Calculated properties

We ran GGA-PBEsol on a slab model of the (100) surface of ordered Mg0.6Zn0.4O (roughly 13 Å in thickness, a {211} face of the cubic parent, outermost zinc substituted with cadmium) and found that its mean nearest-neighbour (NN) spacing is 2.068 Å, its separation of the outermost nuclei along the surface normal is 12.39 Å and its minimum distance d_min from a substitution site to any atom in the rest of the slab is 2.157 Å.
We ran AM05 on Hf4Ti2SiGeO16 [Pmmm] and found that its V/N is 11.0 Å^3/atom.